DFT results

Formula  System  Functional  Result
gas-phase protolysis Cu(iPr-amd) + H2O2 → Cu(OOH) + HiPr-amd  HiPr-amd: N,N'-diisopropylacetamidine, iPr-amd: N,N'-diisopropylacetamidinate  ωB97X-D3(BJ)  Cu-N distance (reacting bond in the first reactant) 2.02 Å; Cu-N Mayer bond order (reacting bond in the first reactant) 0.97; Hirshfeld charge on the Cu in the first reactant 0.36 e; H-O distance (reacting bond in the second reactant) 0.97 Å; H-O Mayer bond order (reacting bond in the second reactant) 0.98
product complex of the gas-phase ligand exchange Cu(iPr-amd) + BCl3 → CuCl + BCl2N(C(CH3)(NCH(CH3)2))(CH(CH3)2)  singlet; iPr-amd: N,N'-diisopropylacetamidinate  ωB97X-D3(BJ)  Cu-N distance (bond that the reaction breaks) 2.81 Å; Cu-N Mayer bond order (bond that the reaction breaks) 0.00; B-Cl distance (bond that the reaction breaks) 4.59 Å; B-Cl Mayer bond order (bond that the reaction breaks) 0.00; Cu-Cl distance (bond that the reaction forms) 2.12 Å; Cu-Cl Mayer bond order (bond that the reaction forms) 0.86